First-principles data

CoNi2Ag in R-3m / r²SCAN / formation energy 0.22 eV/atom
monoclinic K₂CuF₂Br₂ in C2/m / GGA-PBEsol / lowest optical phonon at the zone centre (negative if imaginary) -80.15 cm⁻¹
rhombohedral SrPd in R-3m / vdW-DF3-opt2 / volume 32.9 Å³/atom
tetragonal SrCuRuGe₂ in I-4m2 / GAM / formation energy -0.06 eV/atom